[ωB97M-V/SMD//B3LYP-D4] water attack on cluster-modeled SiGe (Si(GeH₃)(OH)₂-GeH₃) with Si-Ge bond rupture in aqueous solution, without additional explicit water molecules, etchant 1 mol L⁻¹, direct path (no adduct) (remark: this method missed its lab check; the change with temperature is unreliable; ωB97M-V's barriers for Ge and SiGe are far above those from measured etch rates): Δ‡G at 80 °C (greatest increase from the reactants or any preceding local minimum) = 128.3 kJ/mol, log₁₀(k_TST/s⁻¹) per bond (pure H₂O, 80 °C) = -6.1, Δ‡G at 160 °C (greatest increase from the reactants or any preceding local minimum) = 135.8 kJ/mol, log₁₀(k_TST/s⁻¹) per bond (pure H₂O, 160 °C) = -3.4